Calculated properties

compound	space group	case	method	remark	result
Au	-	Re<sub>Au</sub>-V<sub>Au</sub> associate, in the lowest form on its migration path	r2SCAN	the same calculation in PBEsol missed its lab check	V<sub>rel</sub> -9.4 Å3
H-terminated Si(001)-(2×1) except at the reaction site	-	reaction GeH3Cl(g) → GeH3* + Cl* (dissociative adsorption) at neighbouring atoms of two dimers in one row (bare Si and bare Si), 2.36 nm² cell	rev-vdW-DF2//r2SCAN+rVV10	r2SCAN+rVV10 missed its lab check on barriers	activation energy from the adsorbed state 0.14 eV; apparent barrier referenced to separated reactants -0.48 eV; ΔE‡_rev 2.44 eV; max(E<sub>j</sub> − E<sub>i</sub>) over all states i and later states j of the reaction path 0.14 eV
cubic BAs	F-43m	germanium on the arsenic sublattice at the As-core 90° Shockley partial dislocation, Burgers vector 1/6⟨112⟩, line along ⟨110⟩, glide plane (111), core structure: glide set, with the double-period reconstruction, one defect per 13.5 Å of line	r2SCAN	-	d<sub>NN</sub>(Ge) at the dislocation core, q = -1 2.03 Å; q_Löwdin(Ge) at the dislocation core, defect charge q = -1 0.40 e; distance of the lowest-energy site from the dislocation core centre, charge state -1 0.9 Å; excess Voronoi volume of its most stable site in the clean dislocation core, for charge state -1 10.3 %
α-quartz SiO<sub>2</sub>	P3<sub>2</sub>21	C<sub>O</sub>-Cu<sub>i</sub> associate, charge +2, spin 1/2, about C1 symmetry, nucleus: O with 2 Si at 1.68 to 1.69 Å and 1 Cu at 1.86 Å, 2.54 Å from the atom with the most spin	HSE06	may be spin-contaminated	isotropic ¹⁷O hyperfine constant A<sub>iso</sub> 22.6 MHz; anisotropic ¹⁷O hyperfine coupling constant b (A∥ = a + 2b) 6.64 MHz; ¹⁷O quadrupole coupling constant 5.66 MHz; η<sub>Q</sub> 0.13; Voronoi spin population of the atom -0.024 electrons; s contribution to the site's PAW-sphere spin magnetisation -0.003 electrons
a-GaZnO (Ga:Zn = 2:1)	-	Zn atom (bonded to 5 O; 3.91 Å from the defect) at interstitial H (charge -1; as H on metal; nearest metals Ga at 1.6 Å, Ga at 2.5 Å, Ga at 2.9 Å, Ga at 3.0 Å and Ga at 3.2 Å)	r2SCAN	such values missed their lab check; a learned potential made the glass; usually not the lowest form at this charge	zinc-67 quadrupolar coupling C_Q 16.6 MHz; asymmetry parameter η of the electric field gradient tensor 0.52
a-InGaZnO (In:Ga:Zn = 1:2:1)	-	O atom (neighbours Ga at 1.79 Å (which has 4 O), In at 2.03 Å (4 O), Zn at 2.12 Å (4 O); 2.84 Å from the defect) at interstitial H (charge -1; as H on metal; nearest metals Ga at 1.7 Å, In at 2.1 Å, Zn at 3.5 Å, Ga at 3.6 Å and Ga at 3.8 Å)	HSE06 on r2SCAN geometries	such values missed their lab check; a learned potential made the glass; usually not the lowest form at this charge; includes a lasting rearrangement of the glass	¹⁷O quadrupole coupling constant (C_Q) 4.77 MHz; asymmetry parameter η of the electric field gradient tensor 0.84
shorted metal-ferroelectric-metal structure of Pca2_1 ZrO<sub>2</sub>(001) with Mo(110) as top and bottom electrodes	-	8 cation planes thick, bcc Mo strained to fit the film, abrupt single-domain model, polarization counted from cubic fluorite, with 1/2 O removed for each outermost cation at its top interface, polarized toward the top interface	LDA on r2SCAN+rVV10 geometries	not checked against measurements; includes any change in the interface's reconstruction	energy of the oxygen-poor interface relative to the stoichiometric one (uncorrected, chemical potential set by O<sub>2</sub> at 0 K) 4.81 eV per O removed
zinc-blende GaP	F-43m	Hf on Ga's site, charge +1, atom: P with 3 Ga at 2.39 Å and 1 Hf at 2.49 Å, 2.5 Å from the defect	r2SCAN	-	ground-state partial charge on phosphorus from Bader analysis -1.02 e; shift in the QTAIM atomic charge of P from its value in the defect-free crystal -0.22 e
oxygen vacancy near the a-La<sub>2</sub>O<sub>3</sub>/a-SiO<sub>2</sub> interface	-	3.1 Å into the amorphous La2O3 from interface 1, at a site bonded to 4 La, Fermi level at the VBM of amorphous La2O3, against O2 molecules	r2SCAN	one site in one model; a charge may be bound only by the small cell; not checked against measurements	formation energy (q = -1) 9.58 eV
gas-phase reaction MoO2(acac)2 + SiH(NH2)3 → MoH(O)(OSi(NH2)3)(acac)2	-	second reactant: a molecular model of a hydride on nitride; surface modeled: silicon nitride; acac: acetylacetonate	PW6B95-D3(BJ)//ωB97X-D3(BJ)	not checked against measurements	enthalpy barrier at 298 K with respect to the free reactants on the singlet potential energy surface 73.5 kJ mol⁻¹
H_i near the HfO<sub>2</sub>/SiO<sub>2</sub>/Si<sub>0.75</sub>Ge<sub>0.25</sub>(001) interface (Si<sub>0.75</sub>Ge<sub>0.25</sub> strained to Si)	-	0.3 Å into the amorphous SiO2 from interface 4, the lower (001) face of Si0.75Ge0.25 against SiO2, bonded to 1 O at charge +1, bonded to 1 Si at charge -1	HISS	one site in one model; one charge is only metastable; its rebonding leaves an atom further out short of a bond; not converged with the cell's size; its depth differs with its charge; the same calculation in HSE06 missed its lab check	defect transition level (0/-1) above E<sub>V</sub> of Si<sub>0.75</sub>Ge<sub>0.25</sub> -0.59 eV
reaction MoO<sub>2</sub>Cl<sub>2</sub>* + SiI<sub>3</sub>* → MoO<sub>2</sub>Cl* + SiClI<sub>3</sub>* on Si-terminated hexagonal MoSi<sub>2</sub>(10-11)	-	-	r2SCAN+rVV10//rev-vdW-DF2	this method puts whole depositions too far uphill; the surface itself rearranges; an adsorbate has partly split	Δ<sub>r</sub>E for separately adsorbed species 1.07 eV
surface step Al(N(CH<sub>3</sub>)<sub>2</sub>)F* → AlF* + N(CH<sub>3</sub>)<sub>2</sub>* on ZrAl<sub>3</sub>(110) (D023 structure, Al-terminated)	-	-	r2SCAN+rVV10//rev-vdW-DF2	this method puts whole depositions too far uphill	Δ<sub>r</sub>E for separately adsorbed species 0.10 eV
the gas-phase protolysis MoI4 + HN(CH3)2 → Mo(N(CH3)2)I3 + HI	-	-	PBE0-D3(BJ)//ωB97X-D3(BJ)	the same calculation in ωB97M-V missed its lab check on transition metals' reaction enthalpies	298 K reaction enthalpy 21.1 kJ mol⁻¹
monoclinic HfO<sub>2</sub>	P2<sub>1</sub>/c	F<sub>O</sub>-Ti<sub>Hf</sub> associate, charge -1, spin 1, on the O site with 3 Hf at a mean 2.08 Å, about C1 symmetry, nucleus: Hf with 7 O at 2.07 to 2.27 Å, 3.31 Å from the atom with the most spin	r2SCAN on HSE06 geometries	-	Voronoi spin population of the atom 0.017 electrons
ZrO2/SiO2 on Si(001)	-	Si atom (bonded to 2 O at 1.63 to 1.64 Å and 2 Si at 2.32 to 2.36 Å; 5.8 Å from the defect's centre; 0.5 Å into the Si from the Si/SiO2 interface at the channel's upper face) at interstitial H (charge -1; 2.8 Å into the amorphous SiO2 from the Si/SiO2 interface at the channel's upper face) in a stack	HSE06	one small model of the interface; atoms move off their sites	Si IAO charge (ground state) 1.07 e